r2SCAN+rVV10 shifted to the HSE06 gap run on Bi2TmTl3Te6 (C2/m) finished: RI at 589 nm (51° from the c axis) = 6.06, refractive index along the b axis at 589 nm = 6.31, n (λ = 589 nm, E at 33° to a) = 6.74
r2SCAN+U shifted to the HSE06 gap run on SnMnZnO4 (P4122) finished: refractive index at 589 nm (E ⊥ c) = 2.03, refractive index n_c at 589 nm = 2.04
r2SCAN+rVV10 shifted to the HSE06 gap run on RaTl2Br8 (C2/m) finished: refractive index at 589 nm normal to the ab plane = 2.08, refractive index along the b axis at 589 nm = 2.17, refractive index n along [100] at λ = 589 nm = 2.26
r2SCAN+rVV10 shifted to the HSE06 gap run on ZnIn2Te4 (I-42m) finished: refractive index at 589 nm (E ⊥ c) = 3.38, refractive index n_c at 589 nm = 3.58
r2SCAN+U+rVV10 shifted to the HSE06 gap run on TlMnSn2Cl8 (P-1) finished: n (λ = 589 nm, E at 22° to a) = 1.93, RI at 589 nm (38° from the c axis) = 2.12, principal refractive index at 589 nm (26° from b) = 2.40
r2SCAN+U shifted to the HSE06 gap run on U2Ba2O7 (Imma) finished: refractive index n along [100] at λ = 589 nm = 2.01, refractive index along the b axis at 589 nm = 2.02, refractive index n_c at 589 nm = 2.04
r2SCAN shifted to the HSE06 gap run on InAgSrF6 (P42nm) finished: refractive index at 589 nm (E ⊥ c) = 1.48, refractive index n_c at 589 nm = 1.50
r2SCAN+U shifted to the HSE06 gap run on NiTiTaO6 (P42nm) finished: refractive index at 589 nm (E ⊥ c) = 2.71, refractive index n_c at 589 nm = 3.06
r2SCAN shifted to the HSE06 gap run on BaS4O13 (C2/c) finished: RI at 589 nm (27° from the c axis) = 1.60, refractive index along the b axis at 589 nm = 1.62, n (λ = 589 nm, E at 18° to a) = 1.62
r2SCAN shifted to the HSE06 gap + spin-orbit coupling run on Bi2Ni2ZrMg (I-42d) finished: refractive index at 589 nm (E ⊥ c) = 4.53, refractive index n_c at 589 nm = 4.29
r2SCAN shifted to the HSE06 gap run on Sr2ZnB2O6 (C2/m) finished: RI at 589 nm (10° from the c axis) = 1.73, refractive index along the b axis at 589 nm = 1.78, n (λ = 589 nm, E at 17° to a) = 1.79
r2SCAN+rVV10 shifted to the HSE06 gap run on Eu(H2PO4)2 (P1) finished: RI at 589 nm (38° from the c axis) = 1.58, n (λ = 589 nm, E at 14° to a) = 1.62, principal refractive index at 589 nm (50° from b) = 1.63
r2SCAN shifted to the HSE06 gap run on Nb10CaO18 (Pc) finished: RI at 589 nm (52° from the c axis) = 3.83, refractive index along the b axis at 589 nm = 3.36, n (λ = 589 nm, E at 31° to a) = 4.14
r2SCAN+rVV10 shifted to the HSE06 gap run on BiTlNaRb (R3m) finished: refractive index at 589 nm (E ⊥ c) = 4.36, refractive index n_c at 589 nm = 3.41
r2SCAN+U shifted to the HSE06 gap run on IrNiCsF6 (Imma) finished: refractive index n along [100] at λ = 589 nm = 1.63, refractive index along the b axis at 589 nm = 1.68, refractive index n_c at 589 nm = 1.62
r2SCAN shifted to the HSE06 gap run on Li3TmSc2Se6 (C2/m) finished: refractive index at 589 nm normal to the ab plane = 2.62, refractive index along the b axis at 589 nm = 2.86, refractive index n along [100] at λ = 589 nm = 2.86
r2SCAN shifted to the HSE06 gap run on AlGaCdS4 (I-4) finished: refractive index at 589 nm (E ⊥ c) = 2.33, refractive index n_c at 589 nm = 2.30
r2SCAN+U shifted to the HSE06 gap run on MnTi(PO4)2 (R3) finished: refractive index at 589 nm (E ⊥ c) = 1.88, refractive index n_c at 589 nm = 1.90
r2SCAN+U shifted to the HSE06 gap run on TiMnSr4O8 (Cmmm) finished: refractive index n along [100] at λ = 589 nm = 2.17, refractive index along the b axis at 589 nm = 2.20, refractive index n_c at 589 nm = 2.17
r2SCAN+rVV10 shifted to the HSE06 gap run on C5H13NO7 (P21) finished: refractive index along the b axis at 589 nm = 1.55, RI at 589 nm (20° from the c axis) = 1.56, n (λ = 589 nm, E at 14° to a) = 1.57
r2SCAN shifted to the HSE06 gap run on NbAcO4 (I41/a) finished: refractive index at 589 nm (E ⊥ c) = 2.05, refractive index n_c at 589 nm = 2.00
r2SCAN shifted to the HSE06 gap run on AgP2 (P21/c) finished: RI at 589 nm (20° from the c axis) = 4.12, n (λ = 589 nm, E at 44° to a) = 4.21, refractive index along the b axis at 589 nm = 4.24
r2SCAN+rVV10 shifted to the HSE06 gap run on BiLiO2 (Ibam) finished: refractive index n along [100] at λ = 589 nm = 2.30, refractive index along the b axis at 589 nm = 2.24, refractive index n_c at 589 nm = 2.52
r2SCAN+rVV10 shifted to the HSE06 gap run on C7H9NO6S (P-1) finished: principal refractive index at 589 nm (32° from b) = 1.53, n (λ = 589 nm, E at 34° to a) = 1.82, refractive index n_c at 589 nm = 1.88
r2SCAN shifted to the HSE06 gap run on ZnSnP14 (Pnma) finished: refractive index n along [100] at λ = 589 nm = 3.42, refractive index along the b axis at 589 nm = 3.92, refractive index n_c at 589 nm = 3.73
r2SCAN+rVV10 shifted to the HSE06 gap run on Rb2LiLuSb2 (Ibam) finished: refractive index n along [100] at λ = 589 nm = 2.94, refractive index along the b axis at 589 nm = 2.80, refractive index n_c at 589 nm = 3.22
r2SCAN shifted to the HSE06 gap run on V2PmCs3O8 (P-3m1) finished: refractive index at 589 nm (E ⊥ c) = 1.88, refractive index n_c at 589 nm = 1.90
r2SCAN+rVV10 shifted to the HSE06 gap run on Bi2Pb2RbCs (Imm2) finished: refractive index n along [100] at λ = 589 nm = 4.88, refractive index along the b axis at 589 nm = 2.58, refractive index n_c at 589 nm = 3.69
r2SCAN+rVV10 shifted to the HSE06 gap run on C7H18Br2N4OPdS (P-1) finished: principal refractive index at 589 nm (42° from b) = 1.67, n (λ = 589 nm, E at 38° to a) = 1.90, RI at 589 nm (38° from the c axis) = 1.94
r2SCAN+U shifted to the HSE06 gap run on MgV2O10P2 (C2/m) finished: refractive index along the b axis at 589 nm = 1.73, principal refractive index at 589 nm (axis nearly normal to the ab plane) = 1.75, n (λ = 589 nm, E at 5° to a) = 1.94
r2SCAN+rVV10 shifted to the HSE06 gap run on V2Ba3S7 (P63) finished: refractive index at 589 nm (E ⊥ c) = 2.68, refractive index n_c at 589 nm = 1.19
r2SCAN shifted to the HSE06 gap run on HoErO2CN2 (P3m1) finished: refractive index at 589 nm (E ⊥ c) = 1.86, refractive index n_c at 589 nm = 2.22